Simulation summary

| Crystal | Functional | Remark | Rh-Cl distance (reacting bond in the first reactant) [Å] | Rh-Cl Mayer bond order (reacting bond in the first reactant) | Hirshfeld charge on the Rh in the first reactant [e] |
|---|---|---|---|---|---|
| bimolecular gas-phase exchange RhCl3 + GeH4 → RhHCl2 + GeH3Cl | ωB97X-D3(BJ) | a ground state's spin is unsure | 2.16 | 1.09 | 0.47 |